Crystal; Symmetry; Case; Functional; Remark; Result
Hf3S4SeTe; -; freestanding sheet; rSCAN; -; ionization energy 6.1 eV
Mg4SSe3; Amm2; (001) biaxial strain, ε = +1.2%; DD-r2SCANH; -; calculated band gap 4.5 eV
Cu8Pb intermetallic; I4/mmm; -; SevenNet-0 (machine-learned potential); -; B0 104 GPa
NiPt5Cu4 intermetallic; P4/mmm; -; r²SCAN; -; "transverse elastic wave velocity in the polycrystal 2.152 km s⁻¹; Debye temperature ΘD from the average sound velocity 303.1 K"
Fe3Ni; P2/m; -; BEEF-vdW; -; "near-Fermi-level density of states (DOS, window half-width ≈ 0.2 eV) 0.845 states/eV per atom; average vF 3.002 10⁵ m/s; spin polarisation in the vicinity of the Fermi level -64.08 %; highest spin moment of any atom 2.605 μ_B"
BaFeLaO6Ta; Cm; -; r²SCAN; doubtful; "mean distance to the closest neighbouring atom 2.110 angstrom; lattice parameter a 9.872 angstrom; b lattice parameter 5.730 angstrom; c 5.765 angstrom"
MgZn5S6; C222; on the lattice of MgCd5S6; GGA-PBEsol; -; "directionally averaged hole effective mass (harmonic mean) 0.352 mₑ; shear modulus (VRH average) 25.08 GPa; polycrystalline Young's modulus (Hill) 56.39 GPa; Poisson's ratio (Hill) 0.124; speed of sound (longitudinal, polycrystalline) 4.354 km s⁻¹"
Co5Si3 (cobalt silicide); Cmmm; -; optB88-vdW; -; magnetic moment 0.1 μ_B/atom
Cd2HgZnS4 (cadmium mercury zinc sulfide); P1; -; r²SCAN; -; formation energy per atom -0.7 eV atom⁻¹
Mn3CoIn4 intermetallic; P4/mmm; in the unit cell of Mn3CoSn4; rSCAN; -; magnetic moment 1.4 μ_B/atom
Hf5MoCo4; P4/mmm; -; r²SCAN; -; atomic volume 16 Å³ per atom
Ta2ReS2Se4; P3m1; -; vdW-DF2; -; formation energy per atom -0.6 eV atom⁻¹
K2NiF4-type F4NiRb2; -; spin spiral with a rotation angle of 120°; AM05; -; magnetic moment 0.0 μ_B/atom
C11H15CuCl2N2O2; P1; -; evGW0@r2SCAN; -; calculated minimum direct energy gap 3.025 eV
S3Sn2Te3Zr; P3m1; -; SCAN; -; near-Fermi-level density of states (DOS, window half-width ≈ 0.2 eV) 0.224 states/eV per atom
Cu7Cd intermetallic; Fm-3m; -; GGA-PBEsol; -; lowest Γ-point phonon frequency excluding acoustic modes (imaginary reported as negative) 82.79 cm⁻¹